Simulation summary

Q: What does LAK on r2SCAN geometries give for an O atom (bonded to 2 Ga and 1 Zn; 3.76 Å from the defect) at interstitial H (charge -1; as H on metal; nearest metals Ga at 1.7 Å, Ga at 1.8 Å, Zn at 2.7 Å, Zn at 3.0 Å and Ga at 3.1 Å) in amorphous oxide of Ga and Zn in the atomic ratio 2:1 (remark: such values missed their lab check; a learned potential made the glass; usually not the lowest form at this charge)?
A: The C_Q(¹⁷O) is 4.76 MHz.

Task: estimate the RPBE on rescaled r2SCAN geometries result for an unsupported Ø 0.42 nm nanowire with [100] axial orientation, made of zirconium disilicide in Cmcm, No. 63 (3 atoms per repeat, as ZrSi2, in a competing spin state with moments of up to 0.45 μB that sum to 0.47 μB).
Answer: energy per 3-atom cell above the magnetic state with local moments of up to 0.73 μB totaling 0.73 μB 0.030 eV

Task: estimate the r2SCAN+rVV10//rev-vdW-DF2 result for solid Co(C6H12N3S2)3 (C6H12N3S2 has SMILES CN(C)C(=S)N=C([S-])N(C)C) (molecular crystal, space group Pca21, 4 formula units per primitive cell) (remark: the same calculation in rev-vdW-DF2 missed its lab check on differences between like compounds; melting and decomposition are ignored; a very soft mode may overstate the entropy and pressure).
Answer: log10 vapour pressure (Pa) at 300 °C -0.6

Task: estimate the r2SCAN on HSE06 geometries result for Cd replacing Ga paired with Ca replacing Ga in alpha-gallium nitride (charge -1, spin 1/2, about Cs symmetry, nucleus: Ca with 4 N at 2.21 to 2.25 Å, part of the defect, 2.24 Å from the atom with the most spin) (remark: the isotropic part lacks core polarization).
Answer: A_iso(⁴³Ca) -7.93 MHz and anisotropic ⁴³Ca hyperfine constant b (A∥ = a + 2b) -5.20 MHz

Q: What does harmonic transition-state theory on RPBE//rev-vdW-DF2 give for the surface dissociation step CHCHCHCH* + * → CHCHCCH* + H* on Hf/N-terminated HfN(100)?
A: The base-10 logarithm of the forward reaction rate constant in s⁻¹ at 200 °C is 1.8, the base-10 logarithm of the forward reaction rate constant in s⁻¹ at 300 °C is 3.8, the base-10 logarithm of the forward reaction rate constant in s⁻¹ at 400 °C is 5.3 and the log₁₀(k_−1/s⁻¹), reverse step, per site with θ = 1 for each reacting adsorbate, T = 300 °C is 5.0.

Task: estimate the GGA-PBEsol result for Fe replacing Al in zincblende aluminum phosphide in F-43m, No. 216 (neutral, 5 unpaired electrons).
Answer: Fe–P interatomic distance (4 closest P neighbours) 2.31 angstrom and k_stretch(Fe–P) for the 4 nearest P atoms 5.9 eV/Å²

Q: What does r2SCAN+rVV10 give for a single Ag adatom on diamond(111), with one H on each top C atom (remark: this method missed its lab check on metal adatoms)?
A: The adsorption energy relative to the free atom (negative = bound) is -0.395 eV.

Q: What does RPBE//r2SCAN+rVV10 give for the reaction Cd* + 2 F* + Hacac(g) → Cd vacancy + CdF(acac)(g) + HF(g) at a top Cd atom (originally bonded to 7 F) on CdF2(111) (1.50 nm² cell) (remark: r2SCAN+rVV10 missed its lab check on which materials etch)?
A: The overall reaction energy per removed atom is 2.28 eV.

Q: What does rev-vdW-DF2 give for the reaction Ir(C2H4)2(Cp)* → Ir(C2H4)2* + (Cp)* on Ir(111) precovered with 5.6 CO per nm² (1.61 nm² cell) (remark: this method missed its lab check on clean surfaces' barriers; DFT didn't follow the whole path)?
A: The reaction barrier measured from the adsorbed reactant is 0.78 eV.

Task: estimate the LC-ωPBE-D3(BJ)/SMD//B3LYP-D4 result for solution-phase (water) cleavage of Si-H in cluster SiH2(CH3)-H representing H-rich SiC or SiCO, by OH⁻ (3 further explicit waters, etchant at 1 mol/L, an alternative to the lowest path found, associative path) (remark: this method missed its lab check).
Answer: Gibbs free energy of activation ΔG‡ at 25 °C for the greatest climb from the reactants or any previously reached minimum 86.7 kJ/mol

Task: estimate the HSE06 on r2SCAN geometries result for Zn_Ga at the Ga core of the 30° Shockley partial dislocation in gallium antimonide in F-43m, No. 216 (Burgers vector 1/6⟨112⟩, line along ⟨110⟩, glide plane (111), core structure: glide set, with its core atoms paired along the line, one defect per 17.3 Å of line) (remark: not checked against measurements; an electronic state is unsure).
Answer: most stable charge state at the dislocation core with the Fermi level at mid-gap -1 e and stable q (bulk site, EF − EV = Eg/2) -1 e

Q: What does HSE give for a Si dangling bond (backed by three Si, a centre of the Pb family) near the interface of SiO2 on Si(001) (model 3) (0.9 Å into the Si from interface 1, total charge 0, reaction: Si-H + HCl → Si-Cl + H2) (remark: one path at one site in one model; not checked against measurements)?
A: The E_rel of the initial state (ref. charge-neutral passivated site alone and free HCl) is 0.75 eV, the relative energy of the transition structure (zero: neutral passivated defect alone + gaseous HCl) is 1.71 eV, the product-state energy referenced to the isolated neutral passivated defect and gaseous HCl is 0.02 eV and the reaction energy from isolated reactants to isolated products is -0.36 eV.

Q: What does r2SCAN-D4/SMD//B3LYP-D4 give for H3O⁺-assisted hydrolysis of AlCl2(H2O)–SbH2 (a cluster mimicking AlSb) at the Al–Sb bond in water (3 further explicit waters, etchant at 1 mol/L, hydrolysis) (remark: this method missed its lab check; includes the metal's uptake of water; the metal may hold too few waters)?
A: The G(reactant complex) − G(separated reactants) at 25 °C is 16.3 kJ/mol, the TS ΔG relative to infinitely separated reactants, Al-Sb cleavage and H transfer, 25 °C is 35.2 kJ/mol and the ΔG of the product complex vs. separated reactants (25 °C) is -86.9 kJ/mol.

Task: estimate the PBEsol on HSE06 geometries result for Al replacing B paired with Al replacing B in h-boron nitride in P6_3/mmc, No. 194 (at the measured lattice, charge +1, spin 1/2, about C2 symmetry, nucleus: Al with 4 N at 1.75 to 2.02 Å, part of the defect, 1.8 Å from the atom with the most spin, mean of 2 alike) (remark: the isotropic part lacks core polarization).
Answer: ²⁷Al isotropic hyperfine coupling constant -26.3 MHz and ²⁷Al dipolar hyperfine coupling b (A∥ = a_iso + 2b) 2.48 MHz

Q: What does r2SCAN on HSE06 geometries give for the Pt interstitial in 4H-silicon carbide in P6_3mc, No. 186 (4H polytype, charge -1, spin 1/2, about C1 symmetry, nucleus: Si with 4 C at 1.84 to 1.89 Å, 2.98 Å from the atom with the most spin) (remark: rough, as it's sensitive to the k-mesh; the isotropic part lacks core polarization)?
A: The ²⁹Si isotropic hyperfine coupling constant is -21.3 MHz and the ²⁹Si anisotropic hyperfine parameter b (with A∥ = a + 2b) is -1.69 MHz.

Q: What does HSE06 on r2SCAN+rVV10 geometries give for polar orthorhombic (Pca21) ZrO2 with Ga on 12.5% of the cation sites and compensating vacancies on 3.12% of the O sites (clamped to the polar phase's (001) plane at -2% biaxial strain, in its own lowest orientation, one quasi-random Zr28Ga4O62 cell) (remark: not checked against measurements)?
A: The calculated VBM–CBM gap (counting any defect levels) is 5.4 eV.

Task: estimate the RPBE result for tantalum disilicide in P6_222, No. 180 (C40 structure, in tension along [2-1-10], other stresses relaxed) (remark: not checked against measurements).
Answer: engineering strain corresponding to the ideal tensile strength 17.5 %

Q: What does HSE06 on r2SCAN+rVV10 geometries give for polar orthorhombic (Pca21) Hf0.75Zr0.25O2 with Gd on 6.25% of the cation sites and compensating vacancies on 1.56% of the O sites (stress-free, one quasi-random Hf23Zr7Gd2O63 cell, lowest unconstrained path found for polarization reversal in 32 formula units) (remark: not checked against measurements)?
A: The ferroelectric switching barrier is 59.4 meV per formula unit.

Q: What does PBE0-D3(BJ) on r2SCAN+rVV10 geometries give for the reaction In-O + H2 → In-H + H-O of one molecule with one In-O bond in amorphous InGaZnO4 (at one 2.18 Å bond picked as typical, with the attacked In bonded to 5 O, and the leaving O to 1 Ga, 1 Zn and 1 In at angles of 114° and 126° to the bond) (remark: the same calculation in r2SCAN+rVV10 missed its lab check on reaction energies; a learned potential made the glass; other bonds change too; the search is unsure in glasses with a metal; reducing the cations instead may be far more favourable)?
A: The overall reaction energy from the free gas molecule and guest-free glass to the product (negative if downhill) is 1.26 eV.

Task: estimate the RPBE result for isolated Co(ads) at step B (triangular microfacet) of Zn(0001) (remark: the same calculation in r2SCAN+rVV10 missed its lab check on barriers; the adatom is metastable, as it's lower once it enters or rearranges the surface).
Answer: energy barrier for hops parallel to the step, at its lower edge 0.003 eV

Task: estimate the r2SCAN+rVV10 result for a surface O atom (bonded to H and 2 Hf; 0.1 Å above the adsorbate-free surface's top heavy atom) beside reacted CF3COOH (split into C2F3O2 (on Hf) and H (on O)) on clean monoclinic HfO2(-111) surface (coverage 0.76 per nm²) (remark: other products may be lower).
Answer: O–H bond length 0.96 angstrom, minimum bond distance r_min(O–Hf) 2.15 angstrom and longest O-Hf bond distance 2.22 angstrom

Q: What does TASK give for a Si vacancy near the interface of SiO2 on the (11-20) face of 4H-SiC (0.7 Å into the 4H-SiC from interface 2, at a site bonded to 3 C + 1 O) (remark: one site in one model; the defect moves or rebonds away from this site; includes a wider rearrangement of the stack; its rebonding leaves an atom further out short of a bond; not converged with the cell's size; a broken-symmetry spin state; the same calculation in HSE06 missed its lab check)?
A: The effective electron correlation energy, U_eff, of the defect in charge state +1 is 1.20 eV.

Q: What does RPBE//r2SCAN+rVV10 give for the reaction O-BH2* + H2O → O-BH(OH)* + H2 (co-reactant's ligand exchange; following O-H* + BH3 → O-BH2* + H2; the grafted B is bonded to one O of the surface) on α-cristobalite SiO2(101) with 4.9 single silanols per nm² (1.63 nm² cell) (remark: not checked against measurements)?
A: The pre-reaction adsorption energy (negative = energetically favorable) is -0.47 eV, the energy of the separated products relative to the separated reactants is -1.20 eV, the reaction energy ΔE at the best site sampled, with reactants and products at infinite separation is -1.28 eV, the net energy change for adsorption plus surface reaction, starting from separated reactants and excluding product desorption is -1.16 eV and the energy change on desorption of the product molecule (adsorbed → gas) is -0.04 eV.

Q: What does r2SCAN+rVV10 give for an adsorbed bismuth cluster of 5 atoms on single-layer MoSe2 (lowest form found, unreacted with the surface) (remark: this method missed its lab check)?
A: The binding energy per atom relative to isolated adatoms (positive = bound) is 1.70 eV, the reaction energy for cluster(N) → cluster(N−1) + isolated adatom, all adsorbed is 1.25 eV, the Eb = (E_slab + n E_atom − E_cluster/slab)/n is 2.03 eV and the energy to split into supported clusters of 3 and 2 atoms is 2.32 eV.

Task: estimate the ωB97M-V/C-PCM//B3LYP-D4 with no outer waters result for the complexation reaction [Ba(H2O)9]²⁺ + F⁻ → [BaF(H2O)7]⁺ + 2 H2O in water (remark: the same calculation in ωB97M-V/SMD missed its lab check).
Answer: common logarithm of the equilibrium binding constant at 25 °C 8.1

Task: estimate the optB88-vdW//rev-vdW-DF2 result for the reaction Rh(CH2CHCHCH2)(Cp)* → Rh(Cp)* + CH2CHCHCH2* on Rh(111) precovered with 10.2 O per nm² (1.57 nm² cell) (remark: the same calculation in rev-vdW-DF2 missed its lab check on clean surfaces' barriers; an adsorbate's ring lies on the surface, and has nearly left its metal; DFT didn't follow the whole path).
Answer: reaction barrier measured from the adsorbed reactant 0.76 eV

Q: What does r2SCAN ΔSCF on HSE06 geometries give for a Zn atom (bonded to 3 O at 1.97 to 2.15 Å and 1 Ga at 2.48 Å; 1.6 Å from the defect's centre; 1.3 Å into the amorphous In3GaZn2O8 from the interface) at an O vacancy (charge 0; 0.5 Å into the amorphous In3GaZn2O8 from the interface) in a stack of amorphous HfO2 on an amorphous In3GaZn2O8 substrate (remark: atoms' shifts narrowly missed their lab check; one small model of the interface)?
A: The Zn 2p binding energy shift relative to the average inside the defect-free amorphous In3GaZn2O8 is 0.02 eV.

Q: What does RPBE//rev-vdW-DF2 give for H2 adsorbed on Si-terminated IrSi(011) (axes b < a < c) carrying 8.9 preadsorbed Cl per nm² (1.57 nm² cell) (remark: the same calculation in rev-vdW-DF2 missed its lab check on clean surfaces; it binds differently on the clean surface)?
A: The change in adsorption energy relative to the clean surface (positive = weaker binding) is 0.20 eV.

Task: estimate the LAK on r2SCAN geometries result for an O atom (bonded to 3 Ga; 3.74 Å from the defect) at interstitial H (charge +1; as a hydroxyl; nearest metals Ga at 2.3 Å, Ga at 2.3 Å, Ga at 2.5 Å, Ga at 3.3 Å and Ga at 3.3 Å) in amorphous Ga-Zn oxide (Ga:Zn = 5:1) (remark: such values missed their lab check; a learned potential made the glass).
Answer: C_Q(¹⁷O) 4.89 MHz

Task: estimate the HSE result for Mn replacing Zr in monoclinic zirconia (charge +2, spin 1/2, about C1 symmetry, nucleus: O with 1 Mn at 2.00 Å and 3 Zr at 2.21 to 2.64 Å, 2.0 Å from the atom with the most spin) (remark: the ground state is unsure; may be spin-contaminated).
Answer: isotropic hyperfine interaction with the oxygen-17 nucleus 15.3 MHz, ¹⁷O dipolar hyperfine coupling T (A∥ = a_iso + 2T) -11.0 MHz, ¹⁷O nuclear quadrupole coupling e²Qq/h -3.25 MHz, quadrupole asymmetry parameter 0.63, Voronoi atomic spin population ρ -0.075 electrons and Ns↑ − Ns↓ in the atom's PAW sphere -0.003 electrons

Q: What does HSE give for Na replacing Ge in ordered GeSe0.75S0.25 in P-1, No. 2 (an ordered alloy, on the 2i site with 1 S + 2 Se neighbours at a mean 2.53 Å) (remark: not checked against measurements)?
A: The highest stable defect charge state is 0.00 e and the q_min (lowest stable charge state) is -1 e.

Q: What does rev-vdW-DF2 give for an ordered monolayer of the amine C18H39N (R-NH2 → RNH2*, R = octadecyl) on bare WC(0001), ending in W (4.55 molecules per nm², 1 per cell)?
A: The tail gauche bond count is 0 per cell, the average number of bonds to the surface is 1 per molecule and the bond distance between the adsorbate N and the surface W is 2.32 angstrom.